Simulation summary

amorphous In-Ga-Zn oxide (In:Ga:Zn = 1:3:2), O atom (bonded to 2 Ga and 1 Zn; 3.99 Å from the defect) at interstitial H (charge -1; as H on metal; nearest metals Zn at 1.6 Å, Ga at 1.9 Å, Ga at 2.7 Å, Zn at 2.7 Å and Zn at 3.6 Å)
functional: r2SCAN meta-GGA
remark: such values missed their lab check; a learned potential made the glass; usually not the lowest form at this charge
¹⁷O NMR quadrupolar coupling parameter C_Q: 5.64 MHz
quadrupolar asymmetry parameter η_Q: 0.55

cubic yttrium oxide, yttrium-site germanium complexed with yttrium-site germanium (Ge_Y–Ge_Y), charge -1, spin 1/2, on the Y site with 6 O at a mean 2.28 Å and the Y site with 6 O at a mean 2.28 Å, about C1 symmetry, nucleus: Y with 6 O at 2.22 to 2.32 Å, 3.83 Å from the atom with the most spin
functional: r2SCAN on HSE06 geometries
remark: this charge is never the stable one
net spin within the atom's Voronoi cell: 0.007 electrons

3C-SiC [F-43m], B on Si's site next to B on Si's site, 3C polytype, charge -1, spin 1/2, about Cs symmetry, nucleus: C with 1 B at 1.65 Å and 3 Si at 1.90 to 1.91 Å, 3.14 Å from the atom with the most spin, mean of 2 alike
functional: DD-PBE0 on HSE06 geometries
isotropic ¹³C hyperfine coupling constant: 8.48 MHz
axial component b of the carbon-13 hyperfine tensor (A∥ = a + 2b): 3.20 MHz
net spin within the atom's Voronoi cell: 0.028 electrons

S diffusion along the Σ7 (321)[-111] symmetric tilt grain boundary in fcc Rh
functional: RPBE
remark: the same calculation in r2SCAN missed its lab check
relative energy of substitutional S, referenced to the most stable S state there: 0.00 eV
energy of the S–vacancy pair on the Rh lattice sites above the S ground-state configuration there: 0.64 eV
energy of the S interstitial/interstitialcy relative to the lowest-energy S configuration there: 0.10 eV

HF-induced splitting of the Si–N bond in a water-solvated silicon nitride cluster (Si(NHSiH3)2(NH2)-NHSiH3), associative pathway, 3 additional explicit waters, etchant concentration 1 mol/L
functional: ωB97M-V/SMD//B3LYP-D4
remark: this method missed its lab check; the change with temperature is unreliable; probably overstates the barrier, as another protonated group would leave first; ωB97M-V's Si-N barriers are far below those from measured etch rates
log10 of the pseudo-first-order Eyring rate constant per bond in s⁻¹ at 80 °C and 1 mol/L etchant: 1.4

bare (010) β-Ga2O3, surface Ga atom (bonded to 3 O, and to O of the adsorbate; 0.1 Å below the adsorbate-free surface's top heavy atom; Ga-O 1.76 to 1.87 Å, Ga-adsorbate O 1.94 Å) beside reacted HCOOH (split into CHO2 (on Ga) and H (on O)), coverage 0.73 × 10¹⁴ cm⁻²
functional: PBEsol ΔSCF on r2SCAN+rVV10 geometries
remark: its lab check passed, but had no case like this; the surface is metastable, as it has a lower form; other products may be lower
E_B(Ga 2p3/2) − E_B(substrate Ga 2p3/2): -0.01 eV

a bilayer of GaSe-type Ga2SSe (Se-Ga-Ga-S from the bottom) on PtSe2 in AbC AccA stacking, sites lettered from the bottom, anions in capitals, strained to a common lattice
functional: rev-vdW-DF2
remark: not checked against measurements
electrostatic potential jump from the vacuum below to the vacuum above: -15.6 mV
interlayer shear mode frequency in the rigid-layer approximation: 15.2 cm⁻¹
rigid-layer LBM frequency: 25.5 cm⁻¹

amorphous oxide with a metal composition of In:Ga:Zn = 1:4:1, O atom (bonded to 1 In, 1 Ga and 1 Zn; 3.45 Å from the defect) at an O vacancy (charge 0; the missing O was bonded to 3 Ga; nearest metals Ga at 1.4 Å, Ga at 1.7 Å, Ga at 2.4 Å, Ga at 3.5 Å and In at 3.6 Å)
functional: LAK on r2SCAN geometries
remark: such values missed their lab check; a learned potential made the glass
¹⁷O NMR quadrupolar coupling parameter C_Q: 5.13 MHz

unterminated amorphous Al2O3, one impact of a neutral 35 eV Ar atom, normal incidence, impact line 0.79 Å from an O atom 0.6 Å below the top and 0.88 Å from an Al atom 1.2 Å below the top, slab at 0 K, at peak force on the projectile
functional: r2SCAN meta-GGA
remark: not checked against measurements; one trajectory, not a mean; a learned potential made the glass
E_pot relative to the resting slab plus the isolated projectile: 17.59 eV

the gas-phase ligand exchange Ga(C2H5)3 + SiH3N(CH3)2 → Ga(N(CH3)2)(C2H5)2 + SiH3CH2CH3
functional: CCSD(T)//ωB97X-D3(BJ)
remark: not checked against measurements
ΔH_rxn at 298 K: -21.6 kJ mol⁻¹

amorphous oxide with a metal composition of In:Ga:Zn = 5:1:6, O atom (neighbours Ga at 1.86 Å (which has 4 O), In at 2.13 Å (4 O), In at 2.19 Å (5 O); 1.49 Å from the defect) at an O vacancy (charge +2; the missing O was bonded to 2 In and 1 Ga; nearest metals Ga at 1.8 Å, In at 2.4 Å, In at 2.6 Å, Zn at 3.2 Å and In at 3.5 Å)
functional: r2SCAN meta-GGA
remark: not checked against measurements; a learned potential made the glass; without the cell's charged background, about 0.2 eV higher per unit of positive charge; with the core hole its sign may differ
ΔE_B(O 1s, initial state) with respect to the pristine-film O average: 0.57 eV
initial-state contribution to the O 1s binding energy shift, referenced to the same atom with no defect present: 0.59 eV

AlGaSe2Te monolayer (α-In2Se3 type, Se-Al-Te-Ga-Se bottom to top), the polar form is the one with its fourfold metal below, in a form with one fourfold metal, as in the reversed form, but sheared, on its own relaxed lattice
functional: r2SCAN meta-GGA
remark: not checked against measurements; the gap closes away from the polar form, so it's sensitive to the k-mesh; the polar form is unstable
ΔE_tot w.r.t. the polar polymorph: -246.21 meV per 5-atom cell

c-silicon, zinc on a lattice site complexed with zinc on a lattice site (Zn_Si–Zn_Si), net magnetization 1 μB (q = -1), 0 μB (q = -2)
functional: r2SCAN meta-GGA
remark: depends on the cell's size; such energies were too low in their lab check
classical (Franck-Condon) emission energy for radiative electron capture at charge -1: 0.27 eV
vertical photoionisation energy for electron release from charge state -2: 0.32 eV
vertical emission energy for radiative hole capture at charge state -2: 0.45 eV
vertical hole photoionization energy of the defect in charge state -1: 0.50 eV

MgZn7Se8 [F-43m], W on Zn's site, an ordered alloy, on the 4b site with 4 Se neighbours at a mean 2.47 Å
functional: DD-RSH-CAM
nearest-neighbour distance d_NN of W (neighbour: Se), charge +2: 2.43 Å
displacement of W from the lattice site in charge state +2: 0.03 Å
nearest-neighbour distance d_NN of W (neighbour: Se), charge +1: 2.49 Å
displacement of W from the lattice site in charge state +1: 0.17 Å
nearest-neighbour distance d_NN of W (neighbour: Se), charge 0: 2.53 Å
displacement of W from the lattice site in charge state 0: 0.06 Å

nitrogen dangling bond with three Ga neighbours plus an added F atom, near the interface of SiO2 grown on the polar faces of GaN, depth 1.1 Å in the GaN, N-polar (000-1) face against SiO2, interface 2
functional: HSE06 hybrid DFT
remark: one site in one model
spin-only total magnetic moment of the supercell, charge state 0: 0.00 Bohr magnetons
d(F–N), shortest bond of the F atom, q = 0: 1.422 Å
net atomic charge on the F atom from IAO population analysis, charge state 0: -0.18 e

fluorinated m-HfO2(-111) with 18.3 F/nm², reaction Hf(OH)* + F* + H2O(g) → Hf(OH)2* + HF(g) at a top Hf atom (originally bonded to 6 F; already out on the surface, 6.3 Å from its lattice site), rebuilt surface, 1.31 nm² simulation cell
functional: HSE06-D3(BJ)//r2SCAN+rVV10
remark: not checked against measurements; the surface has many rebuilt forms, and lower ones may exist; the surface is metastable, as it has a lower form
reaction energy of the ligand's uptake: 0.11 eV

SrTiO3(001) (tetragonal phase, TiO2 termination, no adsorbates), etch step *TiF3 + HF(g) → *TiF3-F + H (on 1 O), where F is shared with Ti, Sr and Sr (HF splitting its H-F bond; once the site has reacted with 3 HF), 1.21 nm² surface cell
functional: ωB97M-V//r2SCAN+rVV10
remark: not checked against measurements
adsorption energy of the unreacted molecule (negative = exothermic): -0.93 eV

ZnInGaO4 [R3m], Na on Ga's site
functional: HSE06 hybrid DFT
remark: the host's gap may be too narrow
ε(0/-) − E_v: 0.56 eV

decomposition of adsorbed SiHCl3 to adsorbed SiCl3 and adsorbed H on silicon-terminated C54 TiSi2(111) with 10.3 preadsorbed chlorine atoms per square nanometer, surface cell area 1.36 nm²
functional: r2SCAN+rVV10//rev-vdW-DF2
remark: the same calculation in rev-vdW-DF2 missed its lab check on clean surfaces' barriers; the layer has a lower arrangement that the search missed; the barrier may be too high, as the path starts above the reactants' lowest state; the surface itself rearranges; counts from the reactant's rearranged layer; the top may be too high, as its layer is in a higher form than the reactant's; may include a further rebuilding of the surface; a lower path, on which other bonds change too, may exist; the clean surface's value is doubtful
E_TS(covered) − E_TS(clean), both relative to the gas phase: 1.94 eV

reaction Al(N(CH3)2)3* → Al(N(CH3)2)2* + N(CH3)2* on Al/Sc-terminated Al3Sc(111) precovered with 2.0 Me-amd per nm², 2.03 nm² cell, Me-amd: N,N'-dimethylacetamidinate
functional: r2SCAN+rVV10//rev-vdW-DF2
remark: the same calculation in rev-vdW-DF2 missed its lab check on clean surfaces' barriers
forward activation barrier from the adsorbed reactant: 0.71 eV
E_TS − E(gas-phase reactant): -0.97 eV
E_TS(covered) − E_TS(clean), both relative to the gas phase: 0.65 eV

monoclinic hafnium oxide, hafnium-site tungsten complexed with the oxygen vacancy (W_Hf–V_O), O site, CN = 4 (Hf), d_avg = 2.20 Å, M = 1 μB (q = +1), 2 μB (q = 0)
functional: DD-r2SCAN
remark: the host also self-traps holes; such values missed their lab check
vertical emission energy for radiative hole capture at charge state 0: 3.21 eV
vertical hole photoionization energy of the defect in charge state +1: 4.97 eV

Si-Si cleavage reaction between F⁻(aq) and the Si(SiH3)(OH)2-SiH3 cluster model of silicon, +1 explicit H2O, [etchant] = 1 M, associative route
functional: B3LYP-D4/C-PCM
remark: this method missed its lab check; with so few waters the barrier may be far off
free energy rise between the two structures that determine the ωB97M-V barrier (25 °C): 32.2 kJ mol⁻¹

zinc blende gallium arsenide, arsenic-site oxygen complexed with hydrogen in an interstitial position (O_As–H_i), spin-polarized, total moment 1 μB at charge state +1 and 0 μB at charge state 0, not the lowest-energy structure but a metastable one at charge state 0
functional: r2SCAN meta-GGA
remark: one charge is never the lowest (negative U); it has rearranged away from the named sites; one vibration describes it poorly; such barriers missed their lab check, and real ones can be far lower
electron capture barrier E_b (classical, CCD, initial charge state q = +1): 0.09 eV

splitting of Si(CH3)(OH)2–OSiH3 (a cluster mimicking low-k organosilica) at the Si–O bond by HF2⁻ under aqueous conditions, no further explicit waters, etchant at 1 mol/L, associative path
functional: ωB97M-V/C-PCM//B3LYP-D4
remark: this method missed its lab check; the change with temperature is unreliable; with so few waters the barrier may be far off
log10 of the pseudo-first-order Eyring rate constant per bond in s⁻¹ at 80 °C and 1 mol/L etchant: 5.7